First-principles data

formula; system; theory; calculated widest gap near the Fermi level [eV]; calculated gap between filled and empty levels [eV]; experiment
monoclinic HfO2; neutral Hf monovacancy, 24-atom cell; PBE; 3.736; 0.000; undoped HfO2 (monoclinic, P21/c): band gap 6.0 eV (approximate)